First-principles data

With GGA-PBEsol, we obtain for Al$_7$NP$_6$ (#119) (on the lattice of Ga7NP6) a frequency of the lowest Γ-point optical mode (negative values denote imaginary frequencies) of 77.09 cm-1.
Calculations on KScPo$_2$ (#194) with vdW-DF-C09 yield a frequency of the lowest Γ-point optical mode (negative values denote imaginary frequencies) of 21.17 cm-1.
Calculations on ordered CdS$_{0.4}$Se$_{0.6}$ (#160) (+1% biaxial strain in the (0001) plane) with HSE06 hybrid DFT yield a frequency of the lowest Γ-point optical mode (negative values denote imaginary frequencies) of 27.11 cm-1.
With GGA-PBEsol, we obtain for ZnScS$_2$ (#166) a frequency of the lowest Γ-point optical mode (negative values denote imaginary frequencies) of 94.24 cm-1, an e-ph resistivity at 300 K (I ∥ ab) of 62.81 μΩ·cm, a phonon-induced electrical resistivity in the c direction at 300 K of 50.59 μΩ·cm, a dimensionless electron–phonon coupling λ$_{el}$-ph of 0.501 and a 300 K electron mean free path of 3.426 nm.
Calculations on Mg$_2$Pb$_3$S$_4$Se (#160) with GGA-PBEsol yield a frequency of the lowest Γ-point optical mode (negative values denote imaginary frequencies) of -25.23 cm-1.
With r2SCAN meta-GGA, we obtain for Y$_5$InN$_6$ (#10) (+2.4% biaxial strain in the (010) plane) a frequency of the lowest Γ-point optical mode (negative values denote imaginary frequencies) of 58.37 cm-1.
With HSE06 hybrid DFT, we obtain for InGa$_2$AlAs$_4$ (#25) (+1.6% biaxial strain in the (001) plane, other dimensions held) a frequency of the lowest Γ-point optical mode (negative values denote imaginary frequencies) of 59.56 cm-1.
With GGA-PBEsol, we obtain for YNi$_2$Al$_3$ (#191) a frequency of the lowest Γ-point optical mode (negative values denote imaginary frequencies) of 137.3 cm-1.
With HSE06 hybrid DFT, we obtain for hcp gold (+1% uniaxial strain along [11-20], other dimensions held) a frequency of the lowest Γ-point optical mode (negative values denote imaginary frequencies) of 45.63 cm-1.
Calculations on TeSbBr (#156) (on the lattice of TeAsBr) with r²SCAN+D3(BJ) yield a frequency of the lowest Γ-point optical mode (negative values denote imaginary frequencies) of 84.94 cm-1.
With r2SCAN meta-GGA, we obtain for K2GaScO4 (P2/m) a frequency of the lowest Γ-point optical mode (negative values denote imaginary frequencies) of 119.9 cm-1.
Calculations on MgIn$_2$SnO$_6$ (#164) with r²SCAN+D3(BJ) yield a frequency of the lowest Γ-point optical mode (negative values denote imaginary frequencies) of 48.80 cm-1.
Calculations on Ag$_3$AuTeSe (#146) (+1.6% biaxial strain in the (0001) plane, other dimensions held) with PET-MAD-S 1.6 (machine-learned potential) yield a frequency of the lowest Γ-point optical mode (negative values denote imaginary frequencies) of 41.83 cm-1.
With GGA-PBEsol, we obtain for AlB$_2$As$_3$ (#119) a frequency of the lowest Γ-point optical mode (negative values denote imaginary frequencies) of 100.2 cm-1, a mean κ$_{lat}$ (T = 300 K) of 80.51 W/mK, a κ$_L$ (⊥ c, 300 K) of 93.40 W/mK and a mean phonon thermal conductivity κ$_{ph}$ at 300 K, excluding phonon-isotope scattering of 81.99 W/mK.
With GGA-PBEsol, we obtain for Cd$_2$Zn$_4$SeS$_5$ (#1) (+3% uniaxial strain along [001]) a frequency of the lowest Γ-point optical mode (negative values denote imaginary frequencies) of 50.50 cm-1, an average ε$_∞$ of 6.477 and an orientationally averaged refractive index in the long-wavelength limit of 2.545.
With HSE06 hybrid DFT, we obtain for Cd4Pt2InAl (P-6m2) a frequency of the lowest Γ-point optical mode (negative values denote imaginary frequencies) of 52.75 cm-1.